4H-SiC in P63mc, S on Si's site, on the quasi-cubic site of Si, net spin 0 μB at charge +2 and 1 μB at charge +1 by HSE (remark: the same atoms are lower as another defect; the carrier changes its orbital on the way; from an extrapolated curve; such barriers missed their lab check, and real ones can be far lower) -> ΔE$_{b}$ for electron capture, q = +2 (classical, from potential energy curves along the configuration coordinate) 0.00 eV, activation barrier for capture of an electron at charge +2, Marcus model 0.00 eV, Marcus barrier for hole capture in charge state +1 0.18 eV
gallium mononitride, $\mathrm{F_{N}}$ defect, net spin moment: 1 μB for charge +1, 0 μB for charge 0 by DD-r2SCAN (remark: one charge is never the lowest (negative U); such barriers missed their lab check, and real ones can be far lower) -> ΔE$_{b}$ for electron capture, q = +1 (classical, from potential energy curves along the configuration coordinate) 0.00 eV, activation barrier for capture of an electron at charge +1, Marcus model 0.01 eV, classical barrier to hole trapping by the defect in charge state 0, from configuration-coordinate curves 0.64 eV, Marcus barrier for hole capture in charge state 0 0.57 eV
monoclinic HfO2 in P21/c, La on Hf's site, net spin 1 μB at charge 0 and 0 μB at charge -1 by HSE (remark: the host also self-traps holes; from an extrapolated curve; such barriers missed their lab check, and real ones can be far lower) -> classical barrier to hole trapping by the defect in charge state -1, from configuration-coordinate curves 0.03 eV, Marcus barrier for hole capture in charge state -1 0.06 eV
β-trisilicon tetranitride, $\mathrm{Ti_{i}}$ defect, net spin moment: 1 μB for charge -1, 0 μB for charge -2 by r²SCAN (remark: one charge is never the lowest (negative U); from an extrapolated curve; such barriers missed their lab check, and real ones can be far lower) -> classical barrier to hole trapping by the defect in charge state -2, from configuration-coordinate curves 2.19 eV
beta-gallium sesquioxide, $\mathrm{N_{O}}$ defect, 3-fold Ga-coordinated O site, mean distance 1.91 Å, total magnetic moment 1 μB for q = +2 and 0 μB for q = +1, metastable configuration for q = +1 by DD-r2SCAN (remark: such barriers missed their lab check, and real ones can be far lower) -> ΔE$_{b}$ for electron capture, q = +2 (classical, from potential energy curves along the configuration coordinate) 0.21 eV, activation barrier for capture of an electron at charge +2, Marcus model 0.08 eV
InGaZnO4 in P2/m, Mg on Zn's site next to a vacancy of O, with its cations ordered, on the O site with 3 In + 1 Zn neighbours at a mean 2.12 Å, net spin 0 μB at charge +2 and 1 μB at charge +1 by r²SCAN (remark: one charge is never the lowest (negative U); the pair isn't bound at some charges; such barriers missed their lab check, and real ones can be far lower) -> classical barrier to hole trapping by the defect in charge state +1, from configuration-coordinate curves 0.14 eV
cubic diindium trioxide, vanadium substituting for In, In site in a shell of 6 O, mean radius 2.19 Å, charge states +2 and +1 with net moments of 0 μB and 1 μB respectively by HSE (remark: such barriers missed their lab check, and real ones can be far lower) -> ΔE$_{b}$ for electron capture, q = +2 (classical, from potential energy curves along the configuration coordinate) 0.00 eV, activation barrier for capture of an electron at charge +2, Marcus model 0.00 eV
zinc-blende GeSi, $\mathrm{Co_{Si}}$ defect, ordered alloy, total magnetic moment 2 μB for q = -1 and 3 μB for q = -2 by DD-r2SCAN (remark: such barriers missed their lab check, and real ones can be far lower) -> ΔE$_{b}$ for electron capture, q = -1 (classical, from potential energy curves along the configuration coordinate) 0.41 eV, activation barrier for capture of an electron at charge -1, Marcus model 0.43 eV, Marcus barrier for hole capture in charge state -2 0.94 eV